Computed values

At the rev-vdW-DF2 on r2SCAN+rVV10 geometries level, one NO molecule in amorphous silicon oxycarbide with 9% C and no H (modelled as Si42C10O64) (at one cell's lowest site, centred 3.12 Å from the nearest atom of the undisturbed glass, closest contact N to O 2.96 Å) (remark: not checked against measurements; the glass is a bond-switching model; the search can miss sites where the gas takes an electron or reacts) shows an energy of solution from the gas phase (negative if energetically favourable) of -0.30 eV.
At the HSE06 on r2SCAN geometries level, an O atom (bonded to 3 Zn; 2.51 Å from the defect) at an O vacancy holding one H (charge -1; as H on metal; the missing O was bonded to 1 Ga and 3 Zn; nearest metals Ga at 1.5 Å, Zn at 1.7 Å, Zn at 1.8 Å, Zn at 2.0 Å and Ga at 3.3 Å) in amorphous gallium zinc oxide with an atomic Ga:Zn ratio of 1:1 (remark: such values missed their lab check; a learned potential made the glass; metals trap two of the electrons, and in HSE06 such forms are almost never as stable as charge +1) shows a C_Q (e²qQ/h) of ¹⁷O of 4.24 MHz.
According to DFT-HSE06, a pair made of an interstitial H atom and a C atom occupying an As lattice site in B3 aluminum arsenide (in its lowest form at each charge) (remark: not checked against measurements) has a charge-state -2 relaxation volume, Fermi level pinned to the valence band edge of -25.4 Å^3, a relaxation volume of the defect with charge -2, electron chemical potential at the CBM of -18.7 Å^3, a lowest (most negative or least positive) strain derivative of the formation energy among defect orientations, (001) biaxial tension, charge state -2, Fermi level at the valence band maximum of 112 meV/%, an upper bound over defect orientations of the formation energy change per unit tensile biaxial strain in the (001) plane, charge -2, Fermi level at VBM of 133 meV/%, a minimum ∂E_form/∂ε over orientations, uniaxial tension along [110] with lateral relaxation, charge state -2, Fermi level at Ev of 51 meV/% and a formation energy change per unit tensile strain under [110] uniaxial stress, highest value over orientations, q = -2, EF at the valence band maximum of 65 meV/%.
At the r2SCAN-D4/SMD//B3LYP-D4 level, the aqueous reaction SiF2(GeH3)2 + H2O2 → SiF2(GeH3)(OGeH3) + H2O (undissociated molecules at 1 mol/L in pure water, no explicit solvent) (remark: checked against only a few measurements) shows a ΔG at 25 °C of -466.4 kJ mol⁻¹.
At the B2GP-PLYP-D3(BJ)//ωB97X-D3(BJ) level, dissociative electron capture by gaseous CCl₂BrI to give CCl₂Br + I⁻ (remark: not checked against measurements) shows a reaction threshold energy from thermochemistry at 0 K of -1.28 eV.
At the ωB97M-V/SMD//B3LYP-D4 with 12 explicit outer waters and a learned potential's vibrations level, the aqueous conversion of [Cd(HO2)(H2O)5]⁺ (octahedral, singlet, ligand bound by 1 O, protonated at O) to [Cd(H2O2)(OH)(H2O)4]⁺ (octahedral, singlet, ligand bound by 1 OH, protonated at O and coordinated O) (balanced by liquid water; ligand, in any protonation state: peroxide) (remark: not checked against measurements; unsure by about 10 kJ/mol) shows a ΔG° at 25 °C of 14.0 kJ mol⁻¹.
According to transition-state theory on rev-vdW-DF2//r2SCAN+rVV10, the reaction Hf(NMe2)4 → HfC6H18N3* + C2H6N* (Hf(NMe2)4 = tetrakis(dimethylamido)hafnium) on (2×1)-O/Mo(110) with 1/2 ML of O at 3-fold sites (1.12 nm² cell, gas at 10 Pa) (remark: this method missed its lab check on sticking probabilities; no saddle was found; the adsorbed molecule has a nearly broken bond; the product can fall back, so it assumes a further step that takes 1 s) has a log10 of net reaction events per site per second at 150 °C, disregarding competing reactions of 4.1, a log10 of net reaction events per site per second at 250 °C, disregarding competing reactions of 4.1, a log10 of net reaction events per site per second at 350 °C, disregarding competing reactions of 2.1 and a log10 of net reaction events per site per second at 450 °C, disregarding competing reactions of -1.0.
At the r2SCAN+rVV10 level, Gd-doped m-ZrO₂ (P21/c), 12.5 cat% Gd, with 3.12% compensating O vacancies (stress-free, one quasi-random Zr28Gd4O62 cell) (remark: not checked against measurements) shows a Hill-averaged bulk modulus of 177 GPa and an arithmetic mean of the Voigt and Reuss shear moduli of 84 GPa.